BaCa₂SrNb₂O₉ (space group P-3m1, #164) | HSE06 (remark: doubtful: the cell and its end members may not have kept one structure) | mixing energy relative to Ba₃SrNb₂O₉ and Ca₃SrNb₂O₉ in the P-3m1 structure: 1.608 meV atom⁻¹
Ba₂CaSrNb₂O₉ (space group P-3m1, #164) | AM05 (remark: doubtful: the cell and its end members may not have kept one structure) | mixing energy relative to Ba₃SrNb₂O₉ and Ca₃SrNb₂O₉ in the P-3m1 structure: 24.06 meV atom⁻¹